Computed values

Ge2MoO6 (space group C2/c, monoclinic) was studied in r2SCAN+U shifted to the HSE06 gap, where its static refractive index n(0) equals 1.95, its high-frequency dielectric constant ε_∞ equals 3.79, its real refractive index (589 nm) equals 2.07, its Δn(λ → ∞) equals 0.132, its optical anisotropy Δn (589 nm) equals 0.244 and its threshold energy for direct absorption of 1 per micrometer equals 2.06 eV. Within r2SCAN+rVV10 shifted to the HSE06 gap, Br6Cs2Th (space group Fm-3m, cubic) is found to have a static refractive index n(0) of 1.81, a high-frequency dielectric constant ε_∞ of 3.28, a real refractive index (589 nm) of 1.85, an Abbe number V_d of 31, a threshold energy for direct absorption of 1 per micrometer of 5.45 eV and a calculated absorption onset relative to the band gap of 0.20 eV.